DFT results

crystal; symmetry; case; functional; remark; result
Sr2PdGa3; P-6m2, #187; -; r²SCAN-L; -; calculated band-gap energy 0.00 eV
Zr2CoSi; Pmc21, #26; -; hybrid DFT (HSE06); doubtful: it includes the strain energy of another functional's geometry; E_f -0.53 eV per atom
BeAg2SnTe4; I-42m, #121; Cu incorporated on the Ag sublattice, on 1 of 8 sublattice sites; hybrid DFT (HSE06); doubtful: it includes the strain energy of another functional's geometry; substitutional energy -0.09 eV
Ga4BP5; R3m, #160; (11-20) surface plane, 3.7 Å thin film; hybrid DFT (HSE06); -; CBM depth below vacuum 3.60 eV
SiGe; Pnnm, #58; (001) surface plane, 7.9 Å thick hydrogen-passivated film; PET-OMat-S (machine-learned potential); -; surface energy referenced to the bulk and molecular H2 0.164 J m⁻²
ScAu5; P-62m, #189; Cu incorporated on the Au sublattice (next to 10 Au and 2 Sc), on 1 of 30 sublattice sites; DFT (r2SCAN); -; "length of lattice vector a 5.012 angstrom; length of lattice vector c 4.890 angstrom; average distance from the dopant site to its 12 nearest neighbors 2.877 angstrom; lattice volume change on a per-atom basis -0.708 %"
ScGe2TaO8; I-4m2, #119; -; B1WC; -; "calculated largest Eg near the Fermi energy 5.316 eV; calculated energy of the lowest unoccupied state relative to the highest occupied state 5.316 eV"
ScZrRuAg; P4mm, #99; -; hybrid DFT (HSE06); -; near-Fermi-level density of states (DOS, window half-width ≈ 0.4 eV) 0.602 states/eV per atom
Pd2Cu2Sn; C2/m, #12; (110) surface plane, 10.1 Å thin film; hybrid DFT (HSE06); doubtful; near-Fermi-level density of states (DOS, window half-width ≈ 0.2 eV) 0.319 states/eV per atom
Pb2CdSn3S6; P-1, #2; neutral Sn interstitial, vs. pure elements, 36 atoms/cell; hybrid DFT (HSE06); doubtful: it includes the strain energy of another functional's geometry; defect formation energy 3.18 eV
Pb2Cd2SnSe5; C2/m; neutral Cd vacancy, 30-atom cell, from the pure elements; r²SCAN+rVV10; -; defect formation energy 1.35 eV
Ca3PbMo2O10; Pmm2, #25; -; r²SCAN+rVV10; -; E_f -2.44 eV per atom